crystal	space group	functional	remark	result
Ti2VReS8	Imm2	rVV10	without LO-TO splitting	maximum zone-center phonon frequency (no LO-TO splitting) 423 1/cm
TiWS3Se	R3m	r2SCAN+D3(BJ)	-	enthalpy of formation -1.11 eV per atom